According to PET-OMAD-S (machine-learned potential), Ru5CuAl6 [Cmmm] has a shear modulus (Hill average) of 101.0 GPa, a Young's modulus (Hill average) of 256.6 GPa, a Poisson's ratio (Hill average) of 0.270, a longitudinal speed of sound in a polycrystal of 6.449 km/s, a transverse speed of sound in a polycrystal of 3.620 km/s and an elastic Debye temperature of 508.6 K.